With B3LYP-D4/C-PCM with no outer waters, we obtain for the monocation [Al(C4H5NO4)(H2O)3]⁺ in water solution (octahedral, singlet, ligand bound by 1 amine N and 2 carboxyl O; ligand, in any protonation state: iminodiacetate) an oxygen–hydrogen bond length for the most positive hydrogen of 0.973 Å, a ZPE of 472.5 kJ mol⁻¹ and a ligancy of Al of 6.

With B3LYP-D4/C-PCM with no outer waters, we obtain for [MoF(OH)5]2− in water (geometry: octahedral, multiplicity: 3) an oxygen–hydrogen bond length for the most positive hydrogen of 0.970 Å, a ZPE of 168.9 kJ mol⁻¹ and a ligancy of Mo of 6.

Calculations on the monocation [Mn(NH2OH)(OH)(H2O)4]⁺ in water solution (octahedral, sextet, ligand bound by 1 amine N, protonated at O on N; ligand, in any protonation state: hydroxylamine) with B3LYP-D4/C-PCM with no outer waters yield an oxygen–hydrogen bond length for the most positive hydrogen of 0.971 Å, a ZPE of 392.5 kJ mol⁻¹ and a ligancy of Mn of 6.

Calculations on [Fe(CH3N5)(OH)(H2O)4]²⁺ in aqueous solution (octahedral, sextet, ligand bound by 1 ring N, protonated at ring N; ligand, in any protonation state: 5-aminotetrazolate) with B3LYP-D4/C-PCM with no outer waters yield an oxygen–hydrogen bond length for the most positive hydrogen of 0.972 Å, a ZPE of 465.1 kJ mol⁻¹ and a ligancy of Fe of 6.

Calculations on [Mo(OH)3(H2O)3] in water (octahedral, S = 3/2) with B3LYP-D4/C-PCM with no outer waters yield an oxygen–hydrogen bond length for the most positive hydrogen of 0.971 Å, a ZPE of 289.3 kJ mol⁻¹ and a ligancy of Mo of 6.

Calculations on [Ga(NH2OH)(OH)(H2O)4]²⁺ in aqueous solution (octahedral, singlet, ligand bound by 1 O on N, protonated at amine N; ligand, in any protonation state: hydroxylamine) with B3LYP-D4/C-PCM with no outer waters yield an oxygen–hydrogen bond length for the most positive hydrogen of 0.973 Å, a ZPE of 414.2 kJ mol⁻¹ and a ligancy of Ga of 6.

Calculations on [MoF6(H2O)] in water (capped trigonal prismatic, singlet) with B3LYP-D4/C-PCM with no outer waters yield an oxygen–hydrogen bond length for the most positive hydrogen of 0.976 Å, a ZPE of 105.4 kJ mol⁻¹ and a ligancy of Mo of 7.

Calculations on aqueous [Ga(NH3)2(OH)(H2O)3]²⁺ (octahedral, singlet) with B3LYP-D4/C-PCM with no outer waters yield an oxygen–hydrogen bond length for the most positive hydrogen of 0.973 Å, a ZPE of 433.6 kJ mol⁻¹ and a ligancy of Ga of 6.

With B3LYP-D4/C-PCM with no outer waters, we obtain for C2H8NO⁺ in aqueous solution (singlet, protonated at alcohol O and amine N; ligand, in any protonation state: ethanolamine) an oxygen–hydrogen bond length for the most positive hydrogen of 0.969 Å and a ZPE of 294.3 kJ mol⁻¹.

Calculations on [Hf(CH4N2O)(OH)4(H2O)] in water (octahedral, singlet, ligand bound by 1 carbonyl O; ligand, in any protonation state: urea) with B3LYP-D4/C-PCM with no outer waters yield an oxygen–hydrogen bond length for the most positive hydrogen of 0.971 Å, a ZPE of 355.6 kJ mol⁻¹ and a ligancy of Hf of 6.

With B3LYP-D4/C-PCM with no outer waters, we obtain for [Co(C2H3N3)(H2O)5]²⁺ in aqueous solution (octahedral, quartet, ligand bound by 1 ring N, protonated at ring N; ligand, in any protonation state: 1,2,4-triazole) an oxygen–hydrogen bond length for the most positive hydrogen of 0.971 Å, a ZPE of 483.6 kJ mol⁻¹ and a ligancy of Co of 6.

With B3LYP-D4/C-PCM with no outer waters, we obtain for [Cu(H3SiO4)(OH)(H2O)3] in water (square pyramidal, doublet, ligand bound by 1 O, protonated at O ×3; ligand, in any protonation state: silicate) an oxygen–hydrogen bond length for the most positive hydrogen of 0.972 Å, a ZPE of 353.0 kJ mol⁻¹ and a ligancy of Cu of 5.

Calculations on [Pt(NH2OH)(H2O)3]²⁺ in aqueous solution (square planar, singlet, ligand bound by 1 amine N, protonated at O on N; ligand, in any protonation state: hydroxylamine) with B3LYP-D4/C-PCM with no outer waters yield an oxygen–hydrogen bond length for the most positive hydrogen of 0.976 Å, a ZPE of 319.7 kJ mol⁻¹ and a ligancy of Pt of 4.

Calculations on the [ReO3F(OH)]⁻ anion in water (distorted trigonal bipyramidal, singlet) with B3LYP-D4/C-PCM with no outer waters yield an oxygen–hydrogen bond length for the most positive hydrogen of 0.973 Å, a ZPE of 65.4 kJ mol⁻¹ and a ligancy of Re of 5.

With B3LYP-D4/C-PCM with no outer waters, we obtain for the monocation [Ce(C2H3O2)(OH)(H2O)5]⁺ in water solution (distorted dodecahedral, doublet, ligand bound by 2 carboxyl O; ligand, in any protonation state: acetate) an oxygen–hydrogen bond length for the most positive hydrogen of 0.970 Å, a ZPE of 466.4 kJ mol⁻¹ and a ligancy of Ce of 8.

Calculations on the [Ta(C6H5O7)(OH)3]⁻ anion in water (distorted octahedral, singlet, ligand bound by 1 alcohol O and 2 carboxyl O, protonated at carboxyl O; ligand, in any protonation state: citrate) with B3LYP-D4/C-PCM with no outer waters yield an oxygen–hydrogen bond length for the most positive hydrogen of 0.969 Å, a ZPE of 411.1 kJ mol⁻¹ and a ligancy of Ta of 6.

Calculations on the monocation [CrCl(OH)(H2O)4]⁺ in water solution (octahedral, S = 3/2) with B3LYP-D4/C-PCM with no outer waters yield an oxygen–hydrogen bond length for the most positive hydrogen of 0.973 Å, a ZPE of 299.7 kJ mol⁻¹ and a ligancy of Cr of 6.

Calculations on aqueous [Zn(HO2)(OH)(H2O)3] (distorted trigonal bipyramidal, singlet, ligand bound by 1 O, protonated at O; ligand, in any protonation state: peroxide) with B3LYP-D4/C-PCM with no outer waters yield an oxygen–hydrogen bond length for the most positive hydrogen of 0.972 Å, a ZPE of 266.0 kJ mol⁻¹ and a ligancy of Zn of 5.

With B3LYP-D4/C-PCM with no outer waters, we obtain for the monocation [Sn(C2H3N3)(OH)(H2O)2]⁺ in water solution (distorted seesaw, singlet, ligand bound by 1 ring N, protonated at ring N; ligand, in any protonation state: 1,2,4-triazole) an oxygen–hydrogen bond length for the most positive hydrogen of 0.972 Å, a ZPE of 320.8 kJ mol⁻¹ and a ligancy of Sn of 4.

Calculations on the monocation [VF2(H2O)4]⁺ in water solution (geometry: octahedral, multiplicity: 3) with B3LYP-D4/C-PCM with no outer waters yield an oxygen–hydrogen bond length for the most positive hydrogen of 0.972 Å, a ZPE of 269.7 kJ mol⁻¹ and a ligancy of V of 6.

Calculations on the monocation [Ba(HO2)(H2O)8]⁺ in water solution (capped square antiprismatic, singlet, ligand bound by 1 O, protonated at O; ligand, in any protonation state: peroxide) with B3LYP-D4/C-PCM with no outer waters yield an oxygen–hydrogen bond length for the most positive hydrogen of 0.970 Å, a ZPE of 531.7 kJ mol⁻¹ and a ligancy of Ba of 9.

Calculations on the [Ga(C2H5O7P2)(OH)(H2O)2]⁻ anion in water (trigonal bipyramidal, singlet, ligand bound by 2 phosphoryl O, protonated at alcohol O and phosphoryl O; ligand, in any protonation state: 1-hydroxyethane-1,1-diphosphonate) with B3LYP-D4/C-PCM with no outer waters yield an oxygen–hydrogen bond length for the most positive hydrogen of 0.972 Å, a ZPE of 427.0 kJ mol⁻¹ and a ligancy of Ga of 5.

With B3LYP-D4/C-PCM with no outer waters, we obtain for aqueous [VCl2(OH)(H2O)3]⁺ (octahedral, doublet) an oxygen–hydrogen bond length for the most positive hydrogen of 0.976 Å, a ZPE of 236.2 kJ mol⁻¹ and a ligancy of V of 6.

Calculations on the [Si(C7H4O3)(OH)3]⁻ anion in water (trigonal bipyramidal, singlet, ligand bound by 1 carboxyl O and 1 phenolic O; ligand, in any protonation state: salicylate) with B3LYP-D4/C-PCM with no outer waters yield an oxygen–hydrogen bond length for the most positive hydrogen of 0.968 Å, a ZPE of 373.5 kJ mol⁻¹ and a ligancy of Si of 5.

Calculations on [Ta(SO4)(OH)3(H2O)2] in water (distorted octahedral, singlet, ligand bound by 1 sulfuryl O; ligand, in any protonation state: sulfate) with B3LYP-D4/C-PCM with no outer waters yield an oxygen–hydrogen bond length for the most positive hydrogen of 0.971 Å, a ZPE of 275.9 kJ mol⁻¹ and a ligancy of Ta of 6.

With B3LYP-D4/C-PCM with no outer waters, we obtain for [Cu(HO2)(OH)(H2O)3] in water (square pyramidal, doublet, ligand bound by 1 O, protonated at O; ligand, in any protonation state: peroxide) an oxygen–hydrogen bond length for the most positive hydrogen of 0.972 Å, a ZPE of 266.8 kJ mol⁻¹ and a ligancy of Cu of 5.

With B3LYP-D4/C-PCM with no outer waters, we obtain for the monocation [MnCl(OH)(H2O)4]⁺ in water solution (OC-6 geometry, quintet) an oxygen–hydrogen bond length for the most positive hydrogen of 0.972 Å, a ZPE of 296.3 kJ mol⁻¹ and a ligancy of Mn of 6.

With B3LYP-D4/C-PCM with no outer waters, we obtain for aqueous [Ti(OH)3(H2O)3]⁺ (distorted octahedral, singlet) an oxygen–hydrogen bond length for the most positive hydrogen of 0.971 Å, a ZPE of 292.2 kJ mol⁻¹ and a ligancy of Ti of 6.

Calculations on the monocation [SrF(H2O)7]⁺ in water solution (distorted square antiprismatic, singlet) with B3LYP-D4/C-PCM with no outer waters yield an oxygen–hydrogen bond length for the most positive hydrogen of 0.970 Å, a ZPE of 430.2 kJ mol⁻¹ and a ligancy of Sr of 8.

Calculations on [Co(C4H4O4)(H2O)5] in water (octahedral, quartet, ligand bound by 1 carboxyl O; ligand, in any protonation state: succinate) with B3LYP-D4/C-PCM with no outer waters yield an oxygen–hydrogen bond length for the most positive hydrogen of 0.971 Å, a ZPE of 540.9 kJ mol⁻¹ and a ligancy of Co of 6.

With B3LYP-D4/C-PCM with no outer waters, we obtain for the monocation [Cu(CH4N2O)(H2O)2]⁺ in water solution (distorted T-shaped, singlet, ligand bound by 1 carbonyl O; ligand, in any protonation state: urea) an oxygen–hydrogen bond length for the most positive hydrogen of 0.972 Å, a ZPE of 294.6 kJ mol⁻¹ and a ligancy of Cu of 3.

Calculations on the monocation [Co(CHN4)(H2O)5]⁺ in water solution (octahedral, quartet, ligand bound by 1 ring N; ligand, in any protonation state: tetrazolate) with B3LYP-D4/C-PCM with no outer waters yield an oxygen–hydrogen bond length for the most positive hydrogen of 0.971 Å, a ZPE of 419.6 kJ mol⁻¹ and a ligancy of Co of 6.